First-principles data

With HSE06, we obtain for an O dangling bond with one Si backbond near the interface of SiO2 on Si0.5Ge0.5(001) pseudomorphic to Si (5.3 Å into the amorphous SiO2 from interface 1, total charge 0, reaction: O-H + H′2 → O-H′ + HH′) (remark: one path at one site in one model; the products have a lower arrangement; this method missed its lab check) an energy of the final state relative to the neutral passivated site alone and H2 in the gas of 0.08 eV.